First-principles data

At the r²SCAN level, Ge2 O7 Sr1 Zr1 (P2₁/c) shows a volume of 14.2 Å³/atom.
According to r2SCAN+rVV10, Pt3TlAs (P4/nmm) has a density of 15.68 g cm⁻³, a signed distance to the hull of all other phases (positive above) of 157 meV per atom, a cohesive energy Ec of 4.88 eV/atom and an electronic DOS g(EF) of 0.50 per eV per atom.
According to r²SCAN, the (001) facet of Tl₂PbBi intermetallic (P4mm) has a specific surface energy of 0.21 J m-2.
According to r²SCAN, the (112̄1) facet of ThRu₃B₂ (thorium ruthenium boride) (P6/mmm) has a ΔE_ads of undissociated H₂O at the r²SCAN level of -0.93 eV.